Calculated properties

Compound  Case  Method  Remark  Result
amorphous multicomponent oxide with In, Ga and Zn cations in a mole ratio of 1:2:1  O atom (bonded to 1 In, 2 Ga and 1 Zn; to 2 Ga and 1 Zn without the defect; 2.78 Å from the defect) at an O vacancy holding one H (charge +1; as H on metal; the missing O was bonded to 1 In and 2 Ga; nearest metals Ga at 1.9 Å, In at 2.1 Å, Ga at 2.4 Å, Zn at 2.8 Å and In at 3.6 Å)  HSE06 on r2SCAN geometries  such values missed their lab check; a learned potential made the glass  ¹⁷O NMR quadrupolar coupling parameter C_Q 2.19 MHz
amorphous In-Ga-Zn oxide (In:Ga:Zn = 2:3:1)  O atom (neighbours Ga at 1.79 Å (which has 4 O), In at 2.01 Å (5 O), Zn at 2.03 Å (5 O); 2.15 Å from the defect) at an O vacancy holding one H (charge +1; as H on metal; the missing O was bonded to 2 In and 2 Ga; nearest metals In at 2.1 Å, Ga at 2.2 Å, Ga at 2.4 Å, In at 2.5 Å and Zn at 2.9 Å)  r2SCAN  such values missed their lab check; a learned potential made the glass  ¹⁷O NMR quadrupolar coupling parameter C_Q -4.43 MHz; electric-field-gradient (EFG) asymmetry η 0.79